compound; space group; system; method; remark; result; expt.
tetragonal Ni₃Co₃FeMn; P4̄m2; -; revTPSS; -; magnetization M 1.56 μ_B/atom; -
rhombohedral SnNiCuAg; R3m; P = 10 GPa; DFT-r2SCAN; -; ΔV/V -6.747 %; -
trigonal ordered In₀.₂₅Ga₀.₇₅Sb; P3m1; biaxially strained by -3% in the (0001) plane; DFT-PBEsol; -; "length of lattice vector a 4.251 Å; unit-cell edge length c 14.67 Å; volumetric mass density 5.868 g/cc; average distance from each atom to its closest neighbor 2.635 Å; minimum first-shell coordination distance d_min of Ga 2.619 Å; longest Ga–X distance (X = first-shell neighbor) 2.650 Å"; -
InAg7Se4; C2/m; -; r2SCAN+rVV10; doubtful: it includes the strain energy of another functional's geometry; heat of formation -0.05 eV per atom; -
hexagonal OsNa₂O₄; P6̄2m; biaxially strained by -1.2% in the (0001) plane; MACE-MPA-0 (machine-learned potential); -; "E(ε) − E(0) 1.377 meV per atom; average in-plane stress (σ_xx + σ_yy)/2 (tensile > 0) -1.504 GPa"; -
monoclinic Sn₂Mn₃V₃; Pm; P = 2.5 GPa; DFT (LDA); doubtful; "density of states N(E) averaged over approximately E_F ± 0.2 eV 0.793 states/eV per atom; degree of spin polarisation around E_F 9.41 %; maximum local spin moment 1.947 μB"; -
rhombohedral NiCoSi₄; R3̄m; -; PBE+D2; -; density of states N(E) averaged over approximately E_F ± 0.2 eV 0.180 states/eV per atom; -
orthorhombic Pt₂Fe₅Cu; Cmmm; -; DFT-PBEsol; -; "density of states N(E) averaged over approximately E_F ± 0.2 eV 0.836 states/eV per atom; degree of spin polarisation around E_F -57.25 %; maximum local spin moment 2.817 μB"; -
tetragonal Ir₃Ru₂Si₁₀; I4/mmm; -; DFT (LDA); -; heat of formation -0.45 eV per atom; -
monoclinic Si₈C₅Ge₃; Cm; -; DFT-r2SCAN; -; "length of lattice vector a 22.88 Å; lattice constant b 3.330 Å; unit-cell edge length c 5.953 Å; volumetric mass density 3.805 g/cc; average distance from each atom to its closest neighbor 1.988 Å; conventional-cell β 104.7 degrees"; -
cotunnite-type strontium hydride; Pnma; biaxially strained by -3.6% in the (001) plane; RPBE; doubtful; hole effective mass (harmonic mean over directions) 2.608 m_0; -
GeSSe; -; 2D form; DFT-PBEsol; -; lowest q = 0 optical phonon frequency ν_opt (minus sign if imaginary) 120.2 cm⁻¹; -
Ti4Co7Ge3Si3; R3m; -2% biaxial strain in the (0001) plane; DFT-PBEsol; -; V/N 12.0 Å³ per atom; -
MnFePtNi; P4mm; +1.5% biaxial strain in the (100) plane; DFT (LDA); -; computed VBM–CBM gap 0.00 eV; -
rock-salt germanium telluride; -; -; SCAN; doubtful: the gap is so narrow that the bands may be crossed or inverted; computed VBM–CBM gap 0.08 eV; GeTe (R3m): optical gap = 0.8 eV (crystalline, approximate absorption edge, probably Burstein-shifted above the true gap)
LuSc4N5; I4/m; -; DFT (LDA); doubtful: it includes the strain energy of another functional's geometry; heat of formation -2.30 eV per atom; -
cubic Cd₃Ta; Pm3̄m; biaxially strained by -0.5% in the (001) plane; SCAN; -; "density of states N(E) averaged over approximately E_F ± 0.2 eV 0.340 states/eV per atom; Fermi-surface average of v_F 5.734 10⁵ m/s"; -
wurtzite gallium nitride; -; biaxially strained by +0.75% in the (0001) plane; Stillinger-Weber (force field); -; "E(ε) − E(0) 1.652 meV per atom; average in-plane stress (σ_xx + σ_yy)/2 (tensile > 0) 3.048 GPa"; -
tetragonal ordered RbBr₀.₅I₀.₅; P4/mmm; -; DFT (LDA); -; bulk elastic modulus 24 GPa; -
monoclinic AlSc₄YN₆; C2; -; DFT-HSE06; -; computed direct gap E_g,dir 2.205 eV; -
inverse perovskite AlSc₃N; -; -; DFT-PBE; -; computed VBM–CBM gap 0.00 eV; -
cubic BiLiMg; F4̄3m; -; SevenNet-0 (machine-learned potential); -; bulk elastic modulus 33 GPa; -
trigonal Na₂SO; P31m; biaxially strained by -1% in the (0001) plane; PBE0@PBE; -; computed direct gap E_g,dir 3.592 eV; -
trigonal AlGa₂In₃Sb₆; P3m1; P3m1 configuration, 12% heteroatomic pairs; DFT-PBEsol; -; "volumetric mass density 5.423 g/cc; average distance from each atom to its closest neighbor 2.706 Å; length of lattice vector a 4.476 Å; unit-cell edge length c 43.83 Å"; -